Compound  System  Theory  Remark  Result
the gas-phase addition MoO2Br2 + H2 → MoH(O)(OH)Br2  -  PBE0-D3(BJ)//ωB97X-D3(BJ)  not checked against measurements  reaction enthalpy ΔH_r (298 K) 39.1 kJ/mol
oxygen atom transfer between RhCl(PF₃) and N₂O to give RhOCl(PF₃) and N₂ in the gas phase  -  CCSD(T)//ωB97X-D3(BJ)  the same calculation in ωB97M-V missed its lab check on transition metals' reaction enthalpies; a large T1 diagnostic  reaction enthalpy ΔH_r (298 K) -184.5 kJ/mol
gas-phase reaction Al(EtCp)(CH3)2 → AlH(CH3)2 + cyclo[C(CHCH3)CHCHCHCH]  -  rev-vdW-DF2//PBE0-D3(BJ)  the same calculation in ωB97M-V missed its lab check  heat of reaction, ΔH, at 298 K 156.5 kJ/mol
gas-phase reaction Zr(MeCp)2Me(OMe) + HF → Zr(MeCp)2F(OMe) + CH4  -  CCSD(T)//PBE0-D3(BJ)  not checked against measurements  ΔrH(298 K) -199.8 kJ/mol
gas-phase reaction InH2(NEtMe) → InH2(NHMe) + C2H4  -  PBE0-D3(BJ)  not checked against measurements  ΔrH(298 K) 91.9 kJ/mol; entropy change of the reaction at 298 K and 1 bar 167 J/(mol K)
gas-phase reaction Al(CH3)3 + SiH(OSiH3)3 → Al(Si(OSiH3)3)(CH3)2 + CH4  second reactant: a molecular model of a hydride; surface modeled: silica  ωB97M-V//ωB97X-D3(BJ)  not checked against measurements; the new group bends back onto the metal, which a surface may not allow  reaction enthalpy ΔH_r (298 K) 13.7 kJ/mol; Gibbs free energy of reaction at 100 °C and 1 bar 24.9 kJ/mol; Gibbs free energy of reaction at 200 °C and 1 bar 27.9 kJ/mol; Gibbs free energy of reaction at 300 °C and 1 bar 30.9 kJ/mol; Gibbs free energy of reaction at 400 °C and 1 bar 33.9 kJ/mol
the gas-phase reaction Al(CH3CH(CH3)O)(CH3)2 + Si(OH)(NH2)3 → Al(OSi(NH2)3)(CH3)2 + CH3CH(CH3)OH  second reactant: a molecular model of a silanol on nitride; surface modeled: silicon nitride  PBE0-D3(BJ)//ωB97X-D3(BJ)  not checked against measurements; the new group bends back onto the metal, which a surface may not allow  reaction enthalpy ΔH_r (298 K) -65.8 kJ/mol
gas-phase reaction SnMe(NMe2)3 → SnHMe(NMe2)2 + MeN=CH2  -  ωB97M-V//PBE0-D3(BJ)  not checked against measurements  ΔrH(298 K) 99.7 kJ/mol; reaction Gibbs energy, Δ_rG, at T = 298 K and p = 1 bar 47 kJ/mol; reaction Gibbs energy, Δ_rG, at T = 500 K and p = 1 bar 8 kJ/mol; reaction Gibbs energy, Δ_rG, at T = 700 K and p = 1 bar -29 kJ/mol
exchange reaction MoI₄(g) + AlCl₃(g) → MoClI₃(g) + AlCl₂I(g)  -  CCSD(T)//ωB97X-D3(BJ)  not checked against measurements  reaction enthalpy ΔH_r (298 K) 27.8 kJ/mol
gas-phase reaction Ti(OMe)3(OiPr) → TiH(OMe)3 + Me2CO  -  CCSD(T)//PBE0-D3(BJ)  not checked against measurements  ΔrH(298 K) 203.1 kJ/mol
Ti(CH₃)Cl₃ + Si₂H₆ → Ti(SiH₃)(CH₃)Cl₂ + SiH₃Cl (silylation, gas phase)  -  CCSD(T)//ωB97X-D3(BJ)  not checked against measurements  reaction enthalpy ΔH_r (298 K) 99.0 kJ/mol
the gas-phase reaction Hf(N(CH3)2)3Cp → Hf(CH3NCH2)(N(CH3)2)Cp + HN(CH3)2  -  ωB97M-V//PBE0-D3(BJ)  not checked against measurements  heat of reaction, ΔH, at 298 K 218.2 kJ/mol
gas-phase reaction Ta(NtBu)(NEt2)3 + HF → Ta(NtBu)F(NEt2)2 + HNEt2  -  r²SCAN-D4//PBE0-D3(BJ)  not checked against measurements  ΔrH(298 K) -101.5 kJ/mol
the gas-phase reaction GeH3Me → GeH2 + CH4  -  r²SCAN-D4//PBE0-D3(BJ)  not checked against measurements  ΔrH(298 K) 144.2 kJ/mol
gas-phase reaction Ta((CH3)3CN)(N(CH3)2)3 → TaH((CH3)3CN)(N(CH3)2)2 + CH3NCH2  -  r²SCAN+rVV10//PBE0-D3(BJ)  not checked against measurements  heat of reaction, ΔH, at 298 K 192.7 kJ/mol
MoO₂Cl₂ + CH₃OH → MoO₂(CH₃O)Cl + HCl (gas-phase protonolysis)  -  PBE0-D3(BJ)//ωB97X-D3(BJ)  the same calculation in ωB97M-V missed its lab check on transition metals' reaction enthalpies  reaction enthalpy ΔH_r (298 K) 6.3 kJ/mol
gas-phase reaction CH3CH2OH → CH2OH + CH3  -  RPBE//PBE0-D3(BJ)  not checked against measurements  heat of reaction, ΔH, at 298 K 323.4 kJ/mol
gas-phase reaction SnMe3(NiPr2) → SnHMe3 + iPrN=CMe2  -  ωB97M-V//PBE0-D3(BJ)  not checked against measurements  ΔrH(298 K) 64.4 kJ/mol; reaction Gibbs energy, Δ_rG, at T = 298 K and p = 1 bar 9 kJ/mol; reaction Gibbs energy, Δ_rG, at T = 500 K and p = 1 bar -30 kJ/mol; reaction Gibbs energy, Δ_rG, at T = 700 K and p = 1 bar -68 kJ/mol
gas-phase protolysis MoOCl4 + (CH3)2NNH2 → MoO(CH3N(CH3)NH)Cl3 + HCl  -  ωB97M-V//ωB97X-D3(BJ)  this method missed its lab check on transition metals' reaction enthalpies  reaction enthalpy ΔH_r (298 K) -75.9 kJ/mol; Gibbs free energy of reaction at 100 °C and 1 bar -61.1 kJ/mol; Gibbs free energy of reaction at 200 °C and 1 bar -57.2 kJ/mol; Gibbs free energy of reaction at 300 °C and 1 bar -53.4 kJ/mol; Gibbs free energy of reaction at 400 °C and 1 bar -49.7 kJ/mol
the gas-phase ligand exchange Mo((CH3)3CN)2(N(CH3)2)2 + Si2H6 → MoH((CH3)3CN)2(N(CH3)2) + CH3N(CH3)SiH2SiH3  -  ωB97M-V//ωB97X-D3(BJ)  not checked against measurements  reaction enthalpy ΔH_r (298 K) 7.0 kJ/mol; Gibbs free energy of reaction at 100 °C and 1 bar -1.7 kJ/mol; Gibbs free energy of reaction at 200 °C and 1 bar -4.4 kJ/mol; Gibbs free energy of reaction at 300 °C and 1 bar -7.2 kJ/mol; Gibbs free energy of reaction at 400 °C and 1 bar -10.1 kJ/mol
gas-phase protolysis Ti(N(CH3)2)3Cp + HCl → Ti(N(CH3)2)2CpCl + HN(CH3)2  -  PBE0-D3(BJ)//ωB97X-D3(BJ)  the same calculation in ωB97M-V missed its lab check on transition metals' reaction enthalpies  reaction enthalpy ΔH_r (298 K) -108.1 kJ/mol
the gas-phase reaction cyclo[C(CH2CH3)CH2CH2CH2CH] → cyclo[C(CH2CH3)CHCH2CHCH] + H2  -  optB88-vdW//PBE0-D3(BJ)  not checked against measurements  heat of reaction, ΔH, at 298 K 85.4 kJ/mol
gas-phase reaction NbMe5 + H2O → NbMe4(OH) + CH4  -  ωB97M(2)//PBE0-D3(BJ)  not checked against measurements  ΔrH(298 K) -166.0 kJ/mol
gas-phase reaction C6H5NH2 + Si(OCH3)(OSiH3)3 → Si(OH)(OSiH3)3 + C6H5NHCH3  second reactant: a molecular model of a methoxy group; surface modeled: silica  r²SCAN-D4//ωB97X-D3(BJ)  not checked against measurements  reaction enthalpy ΔH_r (298 K) -24.5 kJ/mol
gas-phase reaction Si(OCH3)3(CH2CH2CH3) + C6H5OH → Si(OCH3)2(OC6H5)(CH2CH2CH3) + CH3OH  second reactant: a molecular model of a phenolic hydroxyl; surface modeled: an oxidised carbon mask, or a resist  r²SCAN-D4//ωB97X-D3(BJ)  not checked against measurements  reaction enthalpy ΔH_r (298 K) -0.1 kJ/mol
the gas-phase reaction Mo(OMe)6 + H2O → Mo(OH)(OMe)5 + MeOH  -  PBE0-D3(BJ)  not checked against measurements  ΔrH(298 K) 17.2 kJ/mol; entropy change of the reaction at 298 K and 1 bar 17 J/(mol K)
formation of Ir(SiCl₂F)F₅ from IrF₆ and SiCl₂ via gas-phase insertion  -  r²SCAN-D4//ωB97X-D3(BJ)  the same calculation in ωB97M-V missed its lab check on transition metals' reaction enthalpies; a species has a lower, rearranged form; strong spin-orbit coupling is left out  reaction enthalpy ΔH_r (298 K) -310.0 kJ/mol
gas-phase reaction SiBrI3 → SiI3 + Br  -  ωB97M(2)//PBE0-D3(BJ)  not checked against measurements  heat of reaction, ΔH, at 298 K 351.0 kJ/mol
the gas-phase ligand exchange WF6 + AlCl3 → WClF5 + AlCl2F  -  CCSD(T)//ωB97X-D3(BJ)  not checked against measurements  reaction enthalpy ΔH_r (298 K) 10.7 kJ/mol
exchange reaction WO₂Cl₂(g) + Zn(C₂H₅)₂(g) → WO₂(C₂H₅)Cl(g) + Zn(C₂H₅)Cl(g)  -  PW6B95-D3(BJ)//ωB97X-D3(BJ)  not checked against measurements  reaction enthalpy ΔH_r (298 K) -53.8 kJ/mol
gas-phase reaction ZrF4 + H2S → ZrF3(SH) + HF  -  CCSD(T)//PBE0-D3(BJ)  not checked against measurements  ΔrH(298 K) 89.6 kJ/mol
gas-phase reaction Al(CH3CH2CH2CH2)(CH3)2 → Al(C2H5)(CH3)2 + C2H4  -  r²SCAN+rVV10//PBE0-D3(BJ)  not checked against measurements  heat of reaction, ΔH, at 298 K 112.5 kJ/mol